Task: estimate the r²SCAN shifted to the HSE06 gap with spin–orbit coupling result for La3BiO4Se3 (Amm2).
Answer: refractive index at 589 nm (along a) 4.31, refractive index at 589 nm (along b) 2.68 and refractive index at 589 nm (along c) 2.56

Q: What does HSE06 give for La$_{3}$SbO$_{7}$ (Cmcm)?
A: The theoretical least direct gap is 4.77 eV, the theoretical band gap with spin-orbit coupling is 4.53 eV and the theoretical least direct gap with spin-orbit coupling is 4.77 eV.

Q: What does r2SCAN give for Mo$_{2}$O$_{4}$(P$_{2}$O$_{7}$) (Pnma)?
A: The electron mass (along b) is 1.4 m_e and the electron mass (along a) is 9.2 m_e.

Task: estimate the r²SCAN+rVV10 result for C$_{26}$H$_{16}$N$_{2}$S$_{2}$ (P-1).
Answer: distance to the next valence band 0.75 eV

Task: estimate the r2SCAN result for YbCoGa5 (P4/mmm).
Answer: interband ε2 (3 eV) 21 and interband ε2 (5 eV) 7.0

Q: What does r2SCAN give for YSc2Ga4 (Immm)?
A: The unscreened plasma energy of free electrons is 3.18 eV, the least unscreened plasma energy over polarisations is 2.43 eV, the lowest plasmon is 14.10 eV, the plasmonic quality −ε1/ε2 at 633 nm is 0.21, the sunlight absorbed by an opaque piece is 49 % and the daylight through a 10 nm film is 35 %.

Task: estimate the r2SCAN result for CaZn3 (Pnma).
Answer: resistivity times mean free path along worst axis 17.1 ×10⁻¹⁶ Ω m²

Task: estimate the r2SCAN result for C$_{11}$H$_{11}$ClN$_{2}$O$_{3}$ (P-1).
Answer: r2SCAN gap without the coupling 2.99 eV

Task: estimate the r2SCAN result for SrInPaO$_{5}$ (strontium indium protactinium oxide) (C2/c).
Answer: hole mass (at 7° from the normal to the bc plane) 0.74 m_e, hole mass (along b) 1.8 m_e and hole mass (at 7° from c) 8.6 m_e

Q: What does r2SCAN give for the Ba-Y-Sn compound BaYSn$_{2}$ (P4/mmm) (remark: elastically unstable)?
A: The elastic constant (C11) is 47.1 GPa, the elastic constant (C12) is 63.1 GPa, the elastic constant (C13) is 18.3 GPa, the elastic constant (C33) is 87.6 GPa, the elastic constant (C44) is 19.9 GPa and the elastic constant (C66) is 14.9 GPa.

Q: What does r2SCAN give for WRh5Pt6 (Immm)?
A: The plasma frequency is 4.32 eV, the rms Fermi velocity is 2.99 ×10⁵ m/s, the resistivity times mean free path is 8.79 ×10⁻¹⁶ Ω m², the lowest plasma frequency is 3.95 eV, the highest plasma frequency is 4.81 eV and the resistivity times mean free path along best axis is 7.19 ×10⁻¹⁶ Ω m².

Task: estimate the r2SCAN result for the Mn-Ni-Pt compound Mn$_{2}$Ni$_{3}$Pt$_{2}$ (C2/m).
Answer: sizes of spin moments (with spin-orbit coupling, Mn) 3.78 μB and sizes of spin moments (with spin-orbit coupling, Ni) 0.53 μB

Task: estimate the r²SCAN shifted to the HSE06 gap result for Tl$_{2}$MgNp$_{3}$O$_{12}$ (thallium magnesium neptunium oxide) (C2/m).
Answer: refractive index at long wavelengths 2.08, electronic permittivity 4.33, refractive index at 589 nm 2.16, birefringence at long wavelengths 0.080, birefringence at 589 nm 0.128 and onset of direct absorption at 1 per μm 2.61 eV

Task: estimate the r²SCAN+rVV10 result for LiHSO4 (P21/c).
Answer: mean Bader basin volume (Li) 3.2 Å³, mean Bader basin volume (H) 1.4 Å³, mean Bader basin volume (S) 3.5 Å³ and mean Bader basin volume (O) 16.9 Å³

Task: estimate the r²SCAN+rVV10 result for CsReO$_{2}$F$_{4}$ (P-42$_{1}$m).
Answer: energy above hull 55 meV/atom, cohesive energy 4.70 eV/atom, density 3.96 g/cm³ and formation energy with spin-orbit coupling -2.434 eV/atom

Task: estimate the r2SCAN result for Y$_{4}$NiGe$_{8}$ (yttrium nickel germanide) (Pmm2).
Answer: nearest neighbours (Ni–Ge) 2.32 Å, nearest neighbours (Ge–Ge) 2.53 Å and nearest neighbours (Y–Ge) 2.97 Å